At the r²SCAN on HSE06 geometries level, a nearest-neighbor Al_Hf–Li_i pair in monoclinic hafnium(IV) oxide (space group P21/c, no. 14) (charge +1, spin 1/2, about C1 symmetry, nucleus: Al with 5 O at 1.82 to 1.95 Å and 1 Li at 2.41 Å, part of the defect, 1.9 Å from the atom with the most spin) (remark: the isotropic part lacks core polarization) shows an isotropic ²⁷Al hyperfine coupling a of -11.9 MHz and an axial ²⁷Al hyperfine coupling b (A∥ = a + 2b) of 0.66 MHz. According to r2SCAN, layered hexagonal (held flat) AlN with Mg on 16.7% of the cation sites and Zr on 16.7% of the cation sites (clamped to the wurtzite phase's (0001) plane at -3% biaxial strain, one quasi-random Al32Mg8Zr8N48 cell) (remark: not checked against measurements) has a lattice constant a of 3.149 Å and a lattice constant c of 4.797 Å. According to PBEsol ΔSCF on r²SCAN+rVV10 geometries, a surface Si atom (bonded to F and 2 Si, and to O of the adsorbate; 1.4 Å below the adsorbate-free surface's top heavy atom; one of 3 alike) beside reacted RuO4 (split into O2Ru (on Si) and 2 × O (on Si)) on Si(100)-(2×1), with one F on each dimer atom (coverage 0.85 per nm²) (remark: its lab check passed, but had no case like this; other products may be lower) has a core-level Si 2p3/2 binding energy (from the vacuum level of the adsorbate-free surface, calibrated to one measured line) of 107.34 eV and a core-level Si 2p3/2 binding-energy shift (relative to the substrate's own line) of 1.70 eV. At the HSE06 level, substitutional N on an O site near the amorphous SiO2/amorphous InGaZnO4 interface (6.5 Å into the amorphous InGaZnO4 from interface 1, at a site bonded to 1 Ga + 1 In + 1 Zn, Fermi level at the VBM of amorphous InGaZnO4, against N2 molecules and O2 molecules) (remark: one site in one model; includes a wider rearrangement of the stack; not converged with the cell's size; an unsure charge correction; not checked against measurements) shows a formation energy (charge +4) of -4.99 eV and a formation energy (charge +3) of -2.11 eV. At the rev-vdW-DF2//r²SCAN+rVV10 level, the etch step (*Ge)2(*GeH)Ge(SH) + HF(g) → (*Ge)2(*GeH)GeF + H2S(g) (HF replacing SH) on (SH + H)/Ge(100)-(2×1) (one pair on each dimer, every SH on the same side of the row) (at the Ge whose 2.27 Å bond ruptures, initially bound to S at 2.27 Å and to Ge at 2.45, 2.46 and 2.51 Å, lateral cell area 1.28 nm²) (remark: not checked against measurements) shows an adsorption energy before reaction (negative if bound) of -0.45 eV, a reaction energy (from the separated reactants to the separated products) of 0.19 eV, a reaction energy (from the separated reactants to the adsorbed products, before desorption) of -0.07 eV and a desorption energy of the gaseous product of 0.26 eV. At the HSE06 level, a nearest-neighbor N_O–Y_Zr pair in ordered Hf0.5Zr0.5O2 (space group Pc, no. 7) (polar orthorhombic phase, Hf and Zr in alternate (001) planes, charge +3, spin 1/2, on the O site with 1 Hf and 2 Zr at a mean 2.11 Å, about C1 symmetry, nucleus: O with 1 N at 1.33 Å, 2 Hf at 2.24 to 2.25 Å and 1 Zr at 2.69 Å, 1.33 Å from the atom with the most spin) shows a net p spin on the atom (in its PAW sphere) of 0.171 electrons. According to r2SCAN, a nearest-neighbor Fe_Ga–S_N pair in gallium mononitride (charge 0, Cs symmetry, atom: the defect's S, with 3 Ga and 1 Fe as neighbours) has a single-atom (Einstein) wavenumber (stiffest axis, with all other atoms held) of 384 cm-1, a single-atom (Einstein) wavenumber (middle axis, with all other atoms held) of 376 cm-1 and a single-atom (Einstein) wavenumber (softest axis, with all other atoms held) of 362 cm-1. According to HSE06, a nearest-neighbor F_O–F_i pair in monoclinic zirconium(IV) oxide (charge -1, spin 1/2, on the O site with 3 Zr at a mean 2.09 Å, about C1 symmetry, nucleus: Zr with 7 O at 2.07 to 2.32 Å, 3.37 Å from the atom with the most spin) (remark: hardly checked against measurements for such a metal; much of the isotropic part may be the PAW potential's error; the isotropic part is numerically unsure by about 3 MHz; the orbital term is left out, and may be large; the isotropic part lacks core polarization) has an isotropic ⁹¹Zr hyperfine coupling a of 15.9 MHz. According to r²SCAN ΔSCF on r²SCAN+rVV10 geometries, a surface Co atom (bonded to 9 Co, and to C of the adsorbate; 0.1 Å above the adsorbate-free surface's top heavy atom; one of 3 alike) beside reacted CF2 (split into CF (on Co) and F (on Co)) on clean Co(0001) surface (adsorbate coverage of 1.19 per nm²) (remark: its lab check passed, but had no case like this; its calibration, in a metal, may not carry over; other products may be lower; about the mean of a spin-split line) has a core-level Co 2p3/2 binding energy (from the Fermi level, calibrated to one measured line) of 778.43 eV. According to ωB97M-V/C-PCM//B3LYP-D4, the In-O bond cleavage of cluster In(OH)2(H2O)-OIn(OH)2(H2O) (modelling In2O3) by aqueous oxalic acid (1 M etchant, 3 more waters treated explicitly, bond from the metal to the incoming group forms first) (remark: this method missed its lab check; includes the metal's uptake of water; the metal may hold too few waters; forms with a further bridge, which can be much lower, were left out) has a Gibbs energy of the product complex relative to the separated reactants (25 °C) of -127.0 kJ/mol. At the DD-r²SCAN level, Tc on Si's site in beta-Si3N4 (space group P63/m) (net spin 1 μB at charge -2 and 0 μB at charge -3, in a metastable form at charge -2) (remark: one charge is never the lowest (negative U)) shows a mass-weighted displacement ΔQ between the charge states (-2/-3) of 1.73 amu^½ Å and a largest displacement of an atom between the charge states (-2/-3) of 0.14 Å. At the r2SCAN level, a nearest-neighbor Zr_Si–V_O pair in α-quartz silicon(IV) oxide (space group P3221, no. 154) (M_tot = 0 μ_B at q = 0, M_tot = 1 μ_B at q = -1) (remark: such barriers missed their lab check, and real ones can be far lower) shows a classical capture barrier from the configuration-coordinate curves (electron capture at charge 0) of 0.02 eV and a Marcus capture barrier (electron capture at charge 0) of 0.02 eV. According to r²SCAN+rVV10, one He atom in amorphous-phase Y2O3 (most stable site in a single supercell, center 2.46 Å from the nearest unperturbed host atom, shortest guest–host distance d(He–O) = 2.59 Å, static) (remark: a learned potential made the glass) has a Bader charge of He of -0.04 e, a largest displacement of an atom of the glass of 0.15 Å and a strain energy of the glass of 0.02 eV. According to HISS, self-trapped holes (a peroxide at charge +2) in amorphous Ga-Zn oxide (Ga:Zn = 1:2) (on atoms within a few Å of an O site at the top of the valence band, originally bonded to Zn at 1.94 Å, Zn at 1.95 Å, Zn at 1.99 Å, Zn at 2.04 Å, Fermi level at the conduction band minimum, against the perfect film) (remark: a learned potential made the glass; not checked against measurements, and a related check on crystals missed; one site in one model) has a formation energy (charge +2) of 5.68 eV. At the PBEsol on r²SCAN+rVV10 geometries level, Sr5Ti4O13 in the Ruddlesden-Popper structure with 2 substitutional Zr on the Ti sublattice per 2-formula-unit cell (lowest arrangement found, stress-free, space group Cc, the ideal Ruddlesden-Popper cell's axes a ≤ b) (remark: not checked against measurements) shows a mean Born effective charge of Zr along a of 6.04 e, a mean Born effective charge of Zr along b of 6.04 e, a mean Born effective charge of Zr along c of 6.33 e, a mean Born effective charge of O along a of -2.99 e, a mean Born effective charge of O along b of -2.99 e and a mean Born effective charge of O along c of -2.91 e. According to ωB97M-V//r²SCAN+rVV10, the etch reaction AlF3(s) + Hdmae(g) → AlF2(dmae)(g) + HF(g) (dmae = 2-dimethylaminoethoxide) of AlF3 bulk (space group R-3c) (remark: only r2SCAN+rVV10 has a lab check's verdict) has an overall reaction energy per atom removed of 2.36 eV.